Calculated properties

Within r2SCAN meta-GGA, CaScPt (space group No. 62) is found to have an elastic stiffness constant C44 of 28.9 GPa, an elastic stiffness constant C55 of 20.0 GPa and an elastic stiffness constant C66 of 24.3 GPa. Y3BS2 (space group No. 70) was studied in r2SCAN meta-GGA, where its elastic stiffness constant C44 equals 52.2 GPa, its elastic stiffness constant C55 equals 84.1 GPa and its elastic stiffness constant C66 equals 53.9 GPa. Within r2SCAN meta-GGA, Ti5Ni4In (space group No. 83) is found to have an elastic stiffness constant C16 of -5.2 GPa. Zr2ZnSi2 (space group No. 12) was studied in r2SCAN meta-GGA, where its elastic stiffness constant C11 equals 251 GPa, its elastic stiffness constant C12 equals 89.7 GPa, its elastic stiffness constant C13 equals 56.1 GPa, its elastic stiffness constant C22 equals 235 GPa, its elastic stiffness constant C23 equals 104 GPa and its elastic stiffness constant C33 equals 268 GPa. Within r2SCAN meta-GGA, Ca3Ga2 (space group C2/c) is found to have an elastic stiffness constant C44 of 22.7 GPa, an elastic stiffness constant C55 of 34.1 GPa, an elastic stiffness constant C66 of 21.1 GPa, an elastic stiffness constant C15 of -20.3 GPa, an elastic stiffness constant C25 of 14.8 GPa and an elastic stiffness constant C35 of -1.8 GPa. Within r2SCAN meta-GGA, Sc4N3F2 (space group No. 12) is found to have an elastic stiffness constant C46 of -10.1 GPa. Y6ZnS5 (space group No. 12) was studied in r2SCAN meta-GGA, where its elastic stiffness constant C11 equals 153 GPa, its elastic stiffness constant C12 equals 43.2 GPa, its elastic stiffness constant C13 equals 60.1 GPa, its elastic stiffness constant C22 equals 153 GPa, its elastic stiffness constant C23 equals 60.4 GPa and its elastic stiffness constant C33 equals 135 GPa. Ba3Sc2O5Se (space group No. 123) was studied in r2SCAN meta-GGA, where its elastic stiffness constant C11 equals 168 GPa, its elastic stiffness constant C12 equals 84.0 GPa, its elastic stiffness constant C13 equals 48.5 GPa, its elastic stiffness constant C33 equals 103 GPa, its elastic stiffness constant C44 equals 38.9 GPa and its elastic stiffness constant C66 equals 78.1 GPa. Within r2SCAN meta-GGA, CsLiCrO4 (space group No. 14) is found to have an elastic stiffness constant C46 of -1.2 GPa. Within r2SCAN meta-GGA, Hf2FeRh (space group No. 123) is found to have an elastic stiffness constant C11 of 250 GPa, an elastic stiffness constant C12 of 144 GPa, an elastic stiffness constant C13 of 123 GPa, an elastic stiffness constant C33 of 268 GPa, an elastic stiffness constant C44 of 63.7 GPa and an elastic stiffness constant C66 of 64.4 GPa. Within r2SCAN+U, TiGeMoO6 (space group No. 163) is found to have an elastic stiffness constant C11 of 393 GPa, an elastic stiffness constant C12 of 204 GPa, an elastic stiffness constant C13 of 167 GPa, an elastic stiffness constant C33 of 306 GPa, an elastic stiffness constant C44 of 73.4 GPa and an elastic stiffness constant C15 of -17.6 GPa. BaSr2 (space group Cmcm) was studied in r2SCAN meta-GGA, where its elastic stiffness constant C44 equals 6.2 GPa, its elastic stiffness constant C55 equals 6.0 GPa and its elastic stiffness constant C66 equals 6.5 GPa. Within r2SCAN meta-GGA, Ba3In4Sn2 (space group No. 12) is found to have an elastic stiffness constant C44 of 24.1 GPa, an elastic stiffness constant C55 of 17.0 GPa, an elastic stiffness constant C66 of 29.7 GPa, an elastic stiffness constant C15 of -9.5 GPa, an elastic stiffness constant C25 of -2.1 GPa and an elastic stiffness constant C35 of -10.9 GPa. MgCoSn (space group No. 129) was studied in r2SCAN meta-GGA, where its elastic stiffness constant C11 equals 138 GPa, its elastic stiffness constant C12 equals 16.8 GPa, its elastic stiffness constant C13 equals 40.5 GPa, its elastic stiffness constant C33 equals 135 GPa, its elastic stiffness constant C44 equals 15.0 GPa and its elastic stiffness constant C66 equals 45.8 GPa. YZrF7 (space group P21) was studied in r2SCAN meta-GGA, where its elastic stiffness constant C44 equals 26.8 GPa, its elastic stiffness constant C55 equals 23.7 GPa, its elastic stiffness constant C66 equals 77.9 GPa, its elastic stiffness constant C15 equals 6.2 GPa, its elastic stiffness constant C25 equals 12.5 GPa and its elastic stiffness constant C35 equals -6.7 GPa. Within r2SCAN meta-GGA, CaZnSiO4·H2O (space group Cc) is found to have an elastic stiffness constant C46 of -2.2 GPa.